Simulation summary

DFT-LDA run on rhombohedral Ca4N2HCl in R-3m finished: computed energy gap = 2.07 eV
r2SCAN+SOC run on triclinic In3GaAl2P2As4 in P1 (remark: doubtful: it includes the strain energy of another functional's geometry) finished: mixing energy relative to Ga2AlPAs2 and In2AlPAs2 in the Cm structure = 4.858 meV/atom
HSE run on triclinic Na2YAgI5Br in P1 finished: atomic volume = 39.0 Å³/atom
rSCAN run on Nb2WB6 in R-3m finished: density of states within about 0.2 eV of the Fermi energy = 0.396 states/eV per atom
r²SCAN run on tetragonal Pb2GeTe2F2 in P-4m2, at the lattice parameters of Ba2GeTe2F2 finished: lowest q = 0 optical phonon frequency ν_opt (minus sign if imaginary) = -71.96 cm-1
MVS run on monoclinic AuGeAs2 in C2/m, +0.75% equibiaxial strain in (010) finished: density of states within about 0.2 eV of the Fermi energy = 0.301 states/eV per atom, Fermi velocity averaged over the Fermi surface = 9.321 10⁵ m/s
PET-MAD-S 1.6 (machine-learned potential) run on trigonal Ag2HfP2 in P-3m1 finished: elastic constant C44 = 57.60 GPa, polycrystalline Poisson's ratio ν (Hill average) = 0.337, polycrystalline longitudinal sound velocity = 4.437 km/s, S-wave velocity of the polycrystalline material = 2.198 km/s, elastic Debye temperature θD = 278.6 K
AM05 run on tetragonal TiVSi in P4/nmm, ε_[100] = -1%, uniaxial finished: density of states within about 0.2 eV of the Fermi energy = 0.516 states/eV per atom, E(ε) − E(0) = -0.169 meV/atom, tension-positive uniaxial stress = 0.404 GPa
WC run on orthorhombic lanthanum monogermanide in Pnma, at the lattice parameters of ZrGe finished: computed energy gap = 0.00 eV
M06-HF run on Mg4CdZnO6 in P-3m1, -2.4% uniaxial strain along [0001], other dimensions held finished: computed Eg (direct) = 11.92 eV
r²SCAN run on Ge3Sn in C2/m (remark: metallic, and in good metals electrons carry most of the heat; the lattice part leaves out scattering by electrons, so may be too high) finished: lowest q = 0 optical phonon frequency ν_opt (minus sign if imaginary) = 50.76 cm-1, directionally averaged lattice thermal conductivity κL at room temperature = 26.92 W m-1 K-1, lattice thermal conductivity (κxx + κyy + κzz)/3 at room temperature with one isotope per element = 29.18 W m-1 K-1
PET-OMat-S (machine-learned potential) run on tetragonal CaAgZnSi2 in I-4m2 finished: arithmetic mean of the Voigt and Reuss shear moduli = 42.37 GPa, Hill-averaged Young's modulus = 106.3 GPa, elastic constant C11 = 130.7 GPa, elastic constant C12 = 28.05 GPa, elastic constant C13 = 45.91 GPa, elastic constant C33 = 154.0 GPa
r2SCAN+rVV10 run on cubic MgIn3O in Pm-3m finished: formation energy from the elements = -0.24 eV atom⁻¹
HSE06+BSE run on trigonal GaAl2P3 in P3m1, -3.6% equibiaxial strain in (0001) finished: n at 589 nm including e–h interaction = 3.214
GGA-PBEsol run on trigonal Zn3Ga2 in P-3m1 finished: atomic volume = 17.1 Å³/atom
PET-OMAD-S (machine-learned potential) run on rhombohedral PdCdF6 in R-3 finished: lowest q = 0 optical phonon frequency ν_opt (minus sign if imaginary) = 113.5 cm-1, directionally averaged lattice thermal conductivity κL at room temperature = 2.747 W m-1 K-1, κL (⊥ c, 300 K) = 2.360 W m-1 K-1, κL along the c axis at room temperature = 3.520 W m-1 K-1, lattice thermal conductivity (κxx + κyy + κzz)/3 at room temperature with one isotope per element = 2.752 W m-1 K-1
r²SCAN run on tetragonal Fr2K2OBr2 in I4/mmm finished: formation energy from the elements = -1.69 eV atom⁻¹
PBEsol on HSE06 bands + spin-orbit coupling run on monoclinic InAlB2N4 in Pm, ε_[001] = -2.25%, uniaxial finished: 300 K electron mobility averaged over x, y and z = 136.3 cm2/V·s, longitudinal electron mobility (parallel to stress, 300 K) = 169.2 cm2/V·s, average μe perpendicular to the stress direction at room temperature = 119.8 cm2/V·s
HSE run on Hf5BN4 in I4/m finished: formation energy from the elements = -1.62 eV atom⁻¹
DFT-LDA run on Al3Si in Pm-3m, on the lattice of Al3Ge (remark: doubtful) finished: density of states within about 0.2 eV of the Fermi energy = 0.446 states/eV per atom, Fermi velocity averaged over the Fermi surface = 10.13 10⁵ m/s
MACE-MPA-0 (machine-learned potential) run on trigonal HgZn3STe3 in P3m1, +0.8% equibiaxial strain in (10-10) finished: atomic volume = 29.4 Å³/atom
HSE run on orthorhombic rubidium iodate in Pmn21, at the lattice parameters of CsIO3 finished: strong-absorption onset (α = 10 μm⁻¹) = 4.386 eV, spectral reflectance at 589 nm = 10.47 %, real refractive index (589 nm) = 1.957, extinction coefficient at 589 nm = 0.000, real refractive index (193 nm) = 1.917, extinction coefficient at 193 nm = 0.800
B3LYP run on rhombohedral Mg3CdSTe3 in R3m finished: elastic constant C33 = 64.81 GPa, elastic constant C44 = 14.22 GPa, polycrystalline Poisson's ratio ν (Hill average) = 0.312, polycrystalline longitudinal sound velocity = 3.940 km/s, S-wave velocity of the polycrystalline material = 2.060 km/s, elastic Debye temperature θD = 215.8 K
r²SCAN run on Ba3P2O2Se6 in P-3m1, on the lattice of Ba3P2O2S6 finished: average nearest-neighbor distance = 2.113 angstrom, mean first-shell distance at the Se site = 2.185 angstrom
HSE run on ZrSn3TeSe7 in Pm (remark: doubtful) finished: computed energy gap = 0.27 eV
r²SCAN run on trigonal RbMgSbCl6 in P312, at the lattice parameters of RbMgSbBr6 finished: lowest q = 0 optical phonon frequency ν_opt (minus sign if imaginary) = 19.44 cm-1, average high-frequency dielectric constant = 2.622, isotropically averaged refractive index n(λ → ∞) = 1.619, birefringence (ne − no) = -0.167
HSE run on tetragonal HfTiMoZn in P4mm finished: atomic volume = 17.2 Å³/atom
LAK run on cubic Ca3InO in Pm-3m finished: formation energy from the elements = -1.55 eV atom⁻¹
r2SCAN+D4 run on monoclinic LaBiO4 in C2/c finished: lowest q = 0 optical phonon frequency ν_opt (minus sign if imaginary) = 93.64 cm-1, average high-frequency dielectric constant = 5.039, isotropically averaged refractive index n(λ → ∞) = 2.245
PET-MAD-S 1.6 (machine-learned potential) run on monoclinic AgTe2S in Cm finished: lowest q = 0 optical phonon frequency ν_opt (minus sign if imaginary) = -45.76 cm-1
PET-OMat-S (machine-learned potential) run on tetragonal Cs2MnI5Br in I4mm finished: elastic constant C44 = 5.24 GPa, polycrystalline Poisson's ratio ν (Hill average) = 0.262, polycrystalline longitudinal sound velocity = 1.685 km/s, S-wave velocity of the polycrystalline material = 0.957 km/s, elastic Debye temperature θD = 90.08 K
GGA-PBEsol run on orthorhombic LiZrNO in Pmmn finished: me* = 0.67 m_e